Calculated properties

Compound  Case  Method  Remark  Electron barrier (interface that the polarization points away from) [eV]  Electron barrier (interface that the polarization points toward) [eV]  Hole barrier (interface that the polarization points away from) [eV]  Hole barrier (interface that the polarization points toward) [eV]
capacitor at V = 0 (film: wurtzite Al0.67Sc0.33N (0001), both electrodes: TiN (111) with Ti termination)  8 cation planes thick, ordered alloy with zigzag chains of the rarer cation, rock-salt TiN strained to fit the film, abrupt single-domain model, with 1/3 H added for each outermost cation at its top interface, polarized away from the top interface  TASK on r²SCAN+rVV10 geometries  the same calculation in HSE06 missed its lab check; the electrode is strained by up to 5.6%  1.02  2.13  3.05  1.94
a shorted capacitor of polar (Pca21) Hf0.5Zr0.5O2 (001) between N-ended TiN(111) electrodes  8 cation planes thick, ordered alloy, rock-salt TiN strained to fit the film, abrupt single-domain model, polarization counted from cubic fluorite, with 1/2 O added and 1/2 H added for each outermost cation at its top interface, polarized away from the top interface  RPBE on r²SCAN+rVV10 geometries  the same calculation in HSE06 missed its lab check; an electrode reconstructed  2.99  4.03  1.22  0.17